Simulation summary

Formula	Symmetry	Theory	Mean atomic volume [Å3/atom]
ordered Nb₂Se₁.₅S₁.₅	Pm, monoclinic	DFT-r2SCAN	19